## Co [Fm-3m], (331) facet, unreconstructed, vicinal to (111)
LDA on rescaled PBEsol geometries results
remark: not checked against measurements
vacuum work function: 4.9 eV
expt.: Co (fcc, Fm-3m): work function = 5 eV